rutile SnO2 [P42/mnm], -2% biaxial strain in the (001) plane by GW (G0W0 from PBE) -> theoretical minimum direct band gap 2.571 eV; vs lab value: unstrained SnO2 (P42/mnm): band gap 3.6 eV (bulk)